Q: What does HSE06 hybrid DFT give for Sr3Ga2As4 (space group C2/m) (lattice parameters set to Sr3In2As4 values) (remark: doubtful)?
A: The computed min. direct gap is 0.822 eV.

Task: estimate the GLLB-SC result for B1 BaO (-1% (001) biaxial strain).
Answer: computed min. direct gap 4.464 eV
In the lab, unstrained BaO (NaCl type, Fm-3m) shows a smallest direct gap of 3.98 eV (single crystal, 2 K, direct gap at X point).

Q: What does HSE06 hybrid DFT give for AuNO3 (space group R3c) (lattice parameters set to AgNO3 values) (remark: doubtful: a control may not isolate what it is meant to, or may not be quite as described)?
A: The computed min. direct gap is 2.151 eV.

Q: What does HISS give for GeO2 (space group Pa-3)?
A: The computed min. direct gap is 4.373 eV.
As measured, GeO2 (rutile, P42/mnm) has an optical gap of 5.35 eV (direct-allowed transition).

Task: estimate the evGW@r2SCAN result for Na4BaP2 (space group R-3m) (lattice parameters set to Na4BaAs2 values).
Answer: computed min. direct gap 1.500 eV

Task: estimate the HISS result for Be3Hg5S6Se2 (space group P3m1).
Answer: computed min. direct gap 0.730 eV and harmonic average of the effective mass of holes over crystal directions 0.295 m0

Q: What does SCAN+rVV10 give for In4PAs3 (space group Amm2)?
A: The computed min. direct gap is 0.186 eV.

Q: What does optB88-vdW give for Y2S2Se (space group Immm)?
A: The computed min. direct gap is 2.139 eV.

Q: What does HSE06 hybrid DFT give for HgAl4As4Se (space group R3m)?
A: The computed min. direct gap is 1.919 eV.

Q: What does r2SCAN meta-GGA give for Cd4SeTe3 (space group Pm) (-0.5% (001) biaxial strain)?
A: The computed min. direct gap is 0.933 eV.

Q: What does mTASK give for NaHSe (space group R3m)?
A: The computed min. direct gap is 5.601 eV.

Q: What does BLYP give for MnZrO3 (space group R-3)?
A: The computed min. direct gap is 2.123 eV.